DFT-PBEsol predicts that ordered In0.8Al0.2P0.6Sb0.2As0.2 (Cm, No. 8) has an energy relative to the composition-weighted average of In4AlP3As2 and In4AlP3Sb2 in their Imm2 forms of 2.662 meV/atom.